{"formula": "MgZrSn (001) surface", "sg": "P4/nmm, #129", "case": "7.8 Å film", "xc": "MACE-MPA-0 (machine-learned potential)", "surface energy σ [J/m2]": 1.05}
{"formula": "Ti6In2O (10-10) surface", "sg": "P-3m1, #164", "case": "5.1 Å film", "xc": "LDA", "remark": "doubtful: it includes the strain energy of another functional's geometry", "surface energy σ [J/m2]": 1.93}
{"formula": "Hf2ZrC2N (11-20) surface", "sg": "P3m1, #156", "case": "9.8 Å film", "xc": "rVV10", "remark": "doubtful: it includes the strain energy of another functional's geometry", "surface energy σ [J/m2]": 3.54}
{"formula": "La3ScO6 (010) surface", "sg": "Amm2, #38", "case": "9.3 Å film", "xc": "r2SCAN+D3(BJ)", "surface energy σ [J/m2]": 1.69}
{"formula": "HoCoGe2 (001) surface", "sg": "Cmcm, #63", "case": "4.1 Å film", "xc": "N12", "remark": "doubtful: it includes the strain energy of another functional's geometry", "surface energy σ [J/m2]": 1.22}
{"formula": "Y3IrAg2 (10-10) surface", "sg": "P-3m1, #164", "case": "4.3 Å film", "xc": "vdW-DF3-opt2", "remark": "doubtful: it includes the strain energy of another functional's geometry", "surface energy σ [J/m2]": 1.33}
{"formula": "Rb2RuCl5Br (100) surface", "sg": "I4mm, #107", "case": "14.1 Å film", "xc": "GGA-PBEsol", "surface energy σ [J/m2]": 0.11}
{"formula": "RbCa2Cl5 (100) surface", "sg": "Immm, #71", "case": "4.2 Å film", "xc": "r²SCAN", "surface energy σ [J/m2]": 0.21}